Simulation summary

## initially bare α-MoO3(010), after replacing 0.8 O per nm² by 2 F each, reaction O(surface) + F2(g) → 2 F(surface) + 1/2 O2(g), 1.29 nm² cell
HSE06//r²SCAN+rVV10 results
remark: not checked against measurements; the slab may be too thin
mean energy of reaction for building up this coverage from zero: -2.94 eV